Simulation summary

pristine am-InGaZnO₄ surface, surface Ga atom (bonded to 3 O, and to Cl of the adsorbate; 1.1 Å below the adsorbate-free surface's top heavy atom) beside reacted SiCl4 (split into Cl3Si (on O and Zn) and Cl (on Ga)), adsorption density 0.86 nm⁻² by r2SCAN ΔSCF on r2SCAN+rVV10 geometries (remark: its lab check passed, but had no case like this; one small patch, and a learned potential made the glass; its calibration, in a metal, may not carry over; other products may be lower) → gallium 2p3/2 ionisation energy referred to the adsorbate-free surface's vacuum level after calibration against a single measured line 1123.68 eV